We ran r²SCAN on an O vacancy with added 2 H near the interface of amorphous HfO2 on amorphous In3GaZn2O8 (6.4 Å into the amorphous In3GaZn2O8 from interface 1) (remark: one site in one model; the passivant doesn't stay bonded at the defect; this method missed its lab check) and found that its O-H bond distance, charge state +4 is 0.979 angstrom, its harmonic wavenumber of the O-H stretching vibration for charge state +4 is 3484 cm-1, its anharmonic O–H stretching frequency, charge state +4 is 3244 cm-1, its harmonic O–²H stretching frequency, charge state +4 is 2537 cm-1 and its O-D stretch frequency including anharmonicity, defect charge +4 is 2410 cm-1.